Computed values

- bond cleavage in N(CH3)2* yielding CH3NCH2* and H* on the Mo/N-terminated (001) facet of β-phase Mo2N: harmonic transition-state theory on rev-vdW-DF2 (remark: this method missed its lab check on barriers) lg(k_fwd/s⁻¹) at 200 °C 8.9, lg(k_fwd/s⁻¹) at 300 °C 9.6, lg(k_fwd/s⁻¹) at 400 °C 10.0, log₁₀(k_−1/s⁻¹), reverse step, per site with θ = 1 for each reacting adsorbate, T = 300 °C 2.2
- SiF4_ad → SiF3_ad + F_ad on PtSi (011) (Si-terminated, axes b < a < c): harmonic transition-state theory on optB88-vdW//rev-vdW-DF2 (remark: the same calculation in rev-vdW-DF2 missed its lab check on barriers) lg(k_fwd/s⁻¹) at 200 °C 3.0, lg(k_fwd/s⁻¹) at 300 °C 4.5, lg(k_fwd/s⁻¹) at 400 °C 5.5, log₁₀(k_−1/s⁻¹), reverse step, per site with θ = 1 for each reacting adsorbate, T = 300 °C -4.3, log10 of the reaction probability per gas-surface collision at 300 °C -8.0
- loss of a C atom from CCC* to the Ni/Si-terminated NiSi(111) surface, leaving C2* + C*: harmonic transition-state theory on RPBE//rev-vdW-DF2 (remark: a much lower path may exist) lg(k_fwd/s⁻¹) at 200 °C -7.8, lg(k_fwd/s⁻¹) at 300 °C -4.0, lg(k_fwd/s⁻¹) at 400 °C -1.4
- Rh(C2H5)(PF3)2* → Rh(C2H4)(PF3)2* + H* on Al/Rh-terminated RhAl(110): harmonic transition-state theory on RPBE//rev-vdW-DF2 lg(k_fwd/s⁻¹) at 200 °C 4.5, lg(k_fwd/s⁻¹) at 300 °C 5.9, lg(k_fwd/s⁻¹) at 400 °C 7.0, log₁₀(k_−1/s⁻¹), reverse step, per site with θ = 1 for each reacting adsorbate, T = 300 °C 2.6
- splitting of chemisorbed AlHCl2 into adsorbed AlHCl and a chlorine adatom on Al-terminated RuAl(100): harmonic transition-state theory on r²SCAN+rVV10//rev-vdW-DF2 (remark: the same calculation in rev-vdW-DF2 missed its lab check on barriers) lg(k_fwd/s⁻¹) at 200 °C 3.2, lg(k_fwd/s⁻¹) at 300 °C 4.9, lg(k_fwd/s⁻¹) at 400 °C 6.1, log₁₀(k_−1/s⁻¹), reverse step, per site with θ = 1 for each reacting adsorbate, T = 300 °C 10.1, log10 of the reaction probability per gas-surface collision at 300 °C 0.0
- RuO(OH)* + H* → RuO* + H2O* on Ru(10-15): harmonic transition-state theory on optB88-vdW//rev-vdW-DF2 (remark: the same calculation in rev-vdW-DF2 missed its lab check on barriers) log10(k_f/s⁻¹) at 200 °C, per site at unit coverages -1.8, log10(k_f/s⁻¹) at 300 °C, per site at unit coverages 0.9, log10(k_f/s⁻¹) at 400 °C, per site at unit coverages 2.8, log₁₀(k_−1/s⁻¹), reverse step, per site with θ = 1 for each reacting adsorbate, T = 300 °C 4.2
- bond scission of adsorbed SiI2N(CH3)2 that gives N(CH3)2* and SiI2* on Si-terminated C54-type TiSi2(111): harmonic transition-state theory on rev-vdW-DF2 (remark: this method missed its lab check on barriers) lg(k_fwd/s⁻¹) at 200 °C 7.7, lg(k_fwd/s⁻¹) at 300 °C 8.7, lg(k_fwd/s⁻¹) at 400 °C 9.5, log₁₀(k_−1/s⁻¹), reverse step, per site with θ = 1 for each reacting adsorbate, T = 300 °C 10.0
- reaction Ta((CH3)3CN)(NH3)* → Ta((CH3)3CN)(NH2)* + H* on N-terminated ε-TaN(10-11): harmonic transition-state theory on r²SCAN+rVV10//rev-vdW-DF2 (remark: the same calculation in rev-vdW-DF2 missed its lab check on barriers) lg(k_fwd/s⁻¹) at 200 °C 7.3, lg(k_fwd/s⁻¹) at 300 °C 8.3, lg(k_fwd/s⁻¹) at 400 °C 8.9, log₁₀(k_−1/s⁻¹), reverse step, per site with θ = 1 for each reacting adsorbate, T = 300 °C -7.3
- *SiF3N(CH3)2 → *N(CH3)2 + *SiF3 on the Si-terminated (112) facet of tetragonal-phase MoSi2: harmonic transition-state theory on rev-vdW-DF2 (remark: this method missed its lab check on barriers) lg(k_fwd/s⁻¹) at 200 °C 5.4, lg(k_fwd/s⁻¹) at 300 °C 6.5, lg(k_fwd/s⁻¹) at 400 °C 7.3, log₁₀(k_−1/s⁻¹), reverse step, per site with θ = 1 for each reacting adsorbate, T = 300 °C -0.3, log10 of the reaction probability per gas-surface collision at 300 °C -4.8
- the reaction SiF(CH3)2* → SiFCH3* + CH3* on Ir(111): harmonic transition-state theory on optB88-vdW//rev-vdW-DF2 (remark: the same calculation in rev-vdW-DF2 missed its lab check on barriers) lg(k_fwd/s⁻¹) at 200 °C 7.9, lg(k_fwd/s⁻¹) at 300 °C 8.6, lg(k_fwd/s⁻¹) at 400 °C 9.1, log₁₀(k_−1/s⁻¹), reverse step, per site with θ = 1 for each reacting adsorbate, T = 300 °C 4.7
- reaction Ta((CH3)3CN)(N(CH3)2)3* → Ta(CH3C(CH2)(CH3)N)(N(CH3)2)3* + H* on Si-terminated TaSi2(10-12): harmonic transition-state theory on RPBE//rev-vdW-DF2 (remark: the reactant is unbound in this method, so this means little) lg(k_fwd/s⁻¹) at 200 °C -11.5, lg(k_fwd/s⁻¹) at 300 °C -7.5, lg(k_fwd/s⁻¹) at 400 °C -4.7
- the reaction Ir(EtCp)(cod)* → Ir(cyclo[C(CHCH3)CHCHCHCH])(cod)* + H* on Al/Ir-terminated IrAl(110), cod: 1,5-cyclooctadiene: harmonic transition-state theory on rev-vdW-DF2 (remark: this method missed its lab check on barriers) lg(k_fwd/s⁻¹) at 200 °C 5.7, lg(k_fwd/s⁻¹) at 300 °C 6.9, lg(k_fwd/s⁻¹) at 400 °C 7.8, log₁₀(k_−1/s⁻¹), reverse step, per site with θ = 1 for each reacting adsorbate, T = 300 °C -6.1, log10 of the reaction probability per gas-surface collision at 300 °C -2.7
- SiH2CH3* → CH3* + SiH2* on Ni(111): harmonic transition-state theory on rev-vdW-DF2 (remark: this method missed its lab check on barriers) lg(k_fwd/s⁻¹) at 200 °C 1.7, lg(k_fwd/s⁻¹) at 300 °C 3.5, lg(k_fwd/s⁻¹) at 400 °C 4.8, log₁₀(k_−1/s⁻¹), reverse step, per site with θ = 1 for each reacting adsorbate, T = 300 °C 7.5
- H-transfer step from adsorbed CHNH2 to the Rh(111) surface, CHNH2* → CNH2* + H*: harmonic transition-state theory on optB88-vdW//rev-vdW-DF2 (remark: the same calculation in rev-vdW-DF2 missed its lab check on barriers) lg(k_fwd/s⁻¹) at 200 °C 9.9, lg(k_fwd/s⁻¹) at 300 °C 10.7, lg(k_fwd/s⁻¹) at 400 °C 11.2, log₁₀(k_−1/s⁻¹), reverse step, per site with θ = 1 for each reacting adsorbate, T = 300 °C 4.3
- the reaction Al(CH3CH(CH3)O)(CH3)* → Al(CH3)* + CH3CH(CH3)O* on Al-terminated γ-TiAl(110): harmonic transition-state theory on RPBE//rev-vdW-DF2 lg(k_fwd/s⁻¹) at 200 °C 5.2, lg(k_fwd/s⁻¹) at 300 °C 6.4, lg(k_fwd/s⁻¹) at 400 °C 7.3, log₁₀(k_−1/s⁻¹), reverse step, per site with θ = 1 for each reacting adsorbate, T = 300 °C 7.7
- O-transfer step from adsorbed CH3C(O)CHC(O)O to the Cu(111) surface, CH3C(O)CHC(O)O* → CH3C(O)CHCO* + O*: harmonic transition-state theory on optB88-vdW//rev-vdW-DF2 (remark: the same calculation in rev-vdW-DF2 missed its lab check on barriers) lg(k_fwd/s⁻¹) at 200 °C 1.9, lg(k_fwd/s⁻¹) at 300 °C 4.0, lg(k_fwd/s⁻¹) at 400 °C 5.5, log₁₀(k_−1/s⁻¹), reverse step, per site with θ = 1 for each reacting adsorbate, T = 300 °C 11.0
- the reaction cyclo[C(CHCH3)CHCHCHCHCH]* + O* → cyclo[C(CHCH2)CHCHCHCHCH]* + OH* on Mo(321): harmonic transition-state theory on optB88-vdW//rev-vdW-DF2 (remark: the same calculation in rev-vdW-DF2 missed its lab check on barriers) log10(k_f/s⁻¹) at 200 °C, per site at unit coverages -0.5, log10(k_f/s⁻¹) at 300 °C, per site at unit coverages 1.8, log10(k_f/s⁻¹) at 400 °C, per site at unit coverages 3.4, log₁₀(k_−1/s⁻¹), reverse step, per site with θ = 1 for each reacting adsorbate, T = 300 °C 5.0
- the reaction SiCl2OCH(CH2N(CH3)2)(CH3)* → SiClOCH(CH2N(CH3)2)(CH3)* + Cl* on Si-terminated NiSi2(111): harmonic transition-state theory on rev-vdW-DF2 (remark: this method missed its lab check on barriers) lg(k_fwd/s⁻¹) at 200 °C 3.9, lg(k_fwd/s⁻¹) at 300 °C 5.5, lg(k_fwd/s⁻¹) at 400 °C 6.7, log₁₀(k_−1/s⁻¹), reverse step, per site with θ = 1 for each reacting adsorbate, T = 300 °C 7.4
- W(CH3)2* → W(CH3)* + CH3* on W(110): harmonic transition-state theory on rev-vdW-DF2 (remark: this method missed its lab check on barriers) lg(k_fwd/s⁻¹) at 200 °C 5.6, lg(k_fwd/s⁻¹) at 300 °C 6.8, lg(k_fwd/s⁻¹) at 400 °C 7.7, log₁₀(k_−1/s⁻¹), reverse step, per site with θ = 1 for each reacting adsorbate, T = 300 °C 7.7
- the reaction Ti(NH2)(HI)I2* → Ti(NH2)I2* + HI* on N/Ti-terminated TiN(100): harmonic transition-state theory on optB88-vdW//rev-vdW-DF2 (remark: the same calculation in rev-vdW-DF2 missed its lab check on barriers; a bond is so stretched that an adsorbate may be little more than its pieces; the path may not begin at the reactant's pose) lg(k_fwd/s⁻¹) at 200 °C 10.8, lg(k_fwd/s⁻¹) at 300 °C 11.1, lg(k_fwd/s⁻¹) at 400 °C 11.3
- N(CH3)2 transfer from adsorbed Al(N(CH3)2) to the Al-terminated Al3Ta(110) surface leaving an adsorbed Al atom: harmonic transition-state theory on rev-vdW-DF2 (remark: this method missed its lab check on barriers) lg(k_fwd/s⁻¹) at 200 °C 10.2, lg(k_fwd/s⁻¹) at 300 °C 10.8, lg(k_fwd/s⁻¹) at 400 °C 11.3, log₁₀(k_−1/s⁻¹), reverse step, per site with θ = 1 for each reacting adsorbate, T = 300 °C 7.2
- splitting of chemisorbed SiClF into adsorbed SiCl and a fluorine adatom on Si-terminated NbSi2(10-12): harmonic transition-state theory on r²SCAN+rVV10//rev-vdW-DF2 (remark: the same calculation in rev-vdW-DF2 missed its lab check on barriers; the surface itself rearranges) lg(k_fwd/s⁻¹) at 200 °C 7.0, lg(k_fwd/s⁻¹) at 300 °C 7.9, lg(k_fwd/s⁻¹) at 400 °C 8.5, log₁₀(k_−1/s⁻¹), reverse step, per site with θ = 1 for each reacting adsorbate, T = 300 °C 4.3
- cleavage of IrH(PF3)* into IrH* and PF3* on IrSi(011) terminated by Si (axis convention b < a < c): harmonic transition-state theory on RPBE//rev-vdW-DF2 (remark: a much lower path may exist; only an estimate, as no saddle converged) lg(k_fwd/s⁻¹) at 200 °C -7.7, lg(k_fwd/s⁻¹) at 300 °C -4.2, lg(k_fwd/s⁻¹) at 400 °C -1.7, log₁₀(k_−1/s⁻¹), reverse step, per site with θ = 1 for each reacting adsorbate, T = 300 °C 5.6
- decomposition CH3CH2CH3* → CH3CH2CH2* + H* over Ni-terminated δ-Ni2Si(100), indexed with b < a < c: harmonic transition-state theory on RPBE//rev-vdW-DF2 (remark: the reactant is unbound in this method, so this means little) lg(k_fwd/s⁻¹) at 200 °C 4.1, lg(k_fwd/s⁻¹) at 300 °C 5.6, lg(k_fwd/s⁻¹) at 400 °C 6.6
- reaction AlCpI2* → AlCpI* + I* on Al/Co-terminated CoAl(110): harmonic transition-state theory on optB88-vdW//rev-vdW-DF2 (remark: the same calculation in rev-vdW-DF2 missed its lab check on barriers; a bond is so stretched that an adsorbate may be little more than its pieces; close to its periodic image, so may depend on the cell's size; the barrier may be far too high, as the path may not begin at the reactant's lowest pose; no saddle was found on the path) lg(k_fwd/s⁻¹) at 200 °C 8.1, lg(k_fwd/s⁻¹) at 300 °C 9.1, lg(k_fwd/s⁻¹) at 400 °C 9.8
- the reaction cyclo[C(CH2CH3)(SiCl3)CHCHCHCH]* → (EtCp)* + SiCl3* on Ru/Si-terminated CsCl-type RuSi(110): harmonic transition-state theory on r²SCAN+rVV10//rev-vdW-DF2 (remark: the same calculation in rev-vdW-DF2 missed its lab check on barriers; a much lower path may exist) lg(k_fwd/s⁻¹) at 200 °C -1.0, lg(k_fwd/s⁻¹) at 300 °C 1.7, lg(k_fwd/s⁻¹) at 400 °C 3.5, log₁₀(k_−1/s⁻¹), reverse step, per site with θ = 1 for each reacting adsorbate, T = 300 °C -12.4, log10 of the reaction probability per gas-surface collision at 300 °C -8.6
- the reaction SiOH* → OH* + Si* on Si-terminated Mo5Si3(110): harmonic transition-state theory on RPBE//rev-vdW-DF2 lg(k_fwd/s⁻¹) at 200 °C 0.5, lg(k_fwd/s⁻¹) at 300 °C 2.6, lg(k_fwd/s⁻¹) at 400 °C 4.1, log₁₀(k_−1/s⁻¹), reverse step, per site with θ = 1 for each reacting adsorbate, T = 300 °C 7.4